Simulation summary

compound & system & functional & remark & TS energy vs. gas-phase reactant [eV] & transition-state destabilisation relative to the clean surface, both energies referenced to the gas (positive = less stable) [eV] \\
\hline
MoO₂Br₂* → MoOBr₂* + O* on Mo(321) precovered with 10.8 O/nm² & 1.11 nm² cell & r2SCAN+rVV10//rev-vdW-DF2 & the same calculation in rev-vdW-DF2 missed its lab check on clean surfaces' barriers; the barrier may be too high, as the path starts above the reactants' lowest state; the saddle has no imaginary mode on a rigid slab; the surface itself rearranges; the layer rearranges into a higher form than its reference, and a lower one may exist & -2.76 & 4.20 \\